DFT results

r²SCAN gives a neutral Si vacancy in Fe5Si (P-3m1) (Si-rich) (remark: ends as Fe on Si's site, 4.7 Å from a vacancy of Fe) a change of net moment of 1.3 μB.

r²SCAN gives a V_Mo⁰ center in TaMoN (P4/nmm) (Mo-rich growth conditions) (remark: ends as Ta on Mo's site beside a vacancy of Ta) a change of net moment of 0.0 μB.